Calculated properties

Pa2IrAl3 (P6_3/mmc) / r2SCAN meta-GGA / elastic shear modulus 75 GPa / modulus of elasticity in tension 190 GPa
aragonite calcium carbonate (Pnma) / r2SCAN meta-GGA / elastic shear modulus 39 GPa / modulus of elasticity in tension 99 GPa [measured: shear modulus = 39 GPa (aragonite), Young's modulus = 92.6 GPa (aragonite)]